Simulation summary

DFT-LDA gives a neutral Ga vacancy (site 3 of 8) in Ga8TeSe5S2 (space group P1) (32-atom cell, from the pure elements) (remark: doubtful: it includes the strain energy of another functional's geometry) a defect formation enthalpy ΔH_f of 2.31 eV.
DD-r2SCANH predicts that orthorhombic BiMgSr2P (space group Cmc21, no. 36) has a theoretical band gap E_g of 1.22 eV.
MACE-MPA-0 (machine-learned potential) gives a neutral Zr_i center in trigonal ZrNa2F6 (space group P-31m, no. 162) (27-atom cell, from the pure elements) a defect formation enthalpy ΔH_f of 4.11 eV.
GGA-PBEsol gives a Te_P center in monoclinic FePSe (space group P21/c, no. 14) (1 in 12) a substitution energy of 1.33 eV.
HSE gives a neutral In vacancy (site 3 of 5) in In5Ga2P5As2 (space group Imm2) (28-atom cell, from the pure elements) (remark: doubtful: it includes the strain energy of another functional's geometry) a defect formation enthalpy ΔH_f of 3.86 eV.
GGA-PBEsol predicts that a Zn_Ge center in tetragonal Cu2UGe2 (space group I4/mmm, no. 139) (1 in 10) has a unit-cell edge length a of 3.980 Å, a lattice parameter c of 10.22 Å, an average bond length at the dopant site (5 nearest neighbors) of 2.379 Å and a ΔV/V (per-atom volumes) of -0.217 %.
HSE06+SOC predicts that a neutral Al-on-P antisite in Al6PAsSb4 (space group P1) (48-atom cell) has a theoretical maximum gap around the Fermi energy of 0.780 eV.
HSE predicts that trigonal GaPdLa (space group P31m, no. 157) has a density of states N(E) averaged over approximately E_F ± 0.4 eV of 0.507 states/eV per atom.